First-principles data

Compound, Symmetry, Theory, Debye temperature from elastic constants [K]
trigonal AuGeP, P3m1, PBEsol, 259.5
rhombohedral cesium potassium indium chloride CsK2InCl6, R-3, PBEsol, 154.8
trigonal calcium aluminum carbide CaAl2C2, P-3m1, LDA, 867.8
cubic nickel tin germanide NiSnGe, F-43m, PBEsol, 250.6